When the reaction SiH4 → SiH3* + H* (dissociative adsorption) on unpassivated Re(0001) surface (1.05 nm² supercell) is calculated with r2SCAN+rVV10, the Bader charge of the reacting Re atom at the transition state is -0.10 e, the Bader charge of the reacting Si atom at the transition state is 1.68 e and the Bader charge of the reacting H atom at the transition state is -0.26 e.